At the r2SCAN level, a Zn atom (bonded to 4 O at 1.92 to 2.32 Å) in amorphous In-Ga-Zn-O (In:Ga:Zn = 2:1:3) (defect-free, quenched sample 6) (remark: such values missed their lab check; a learned potential made the glass) shows a ⁶⁷Zn quadrupole coupling C_Q (eQV_zz/h) of 33.4 MHz and a quadrupole asymmetry parameter η of 0.65.
According to HSE06 on r2SCAN geometries, a Zn atom (bonded to 4 O at 1.93 to 2.10 Å) in amorphous In-Zn oxide (In:Zn = 1:2) (defect-free, quenched sample 3) (remark: such values missed their lab check; a learned potential made the glass) has a ⁶⁷Zn quadrupole coupling C_Q (eQV_zz/h) of 43.2 MHz.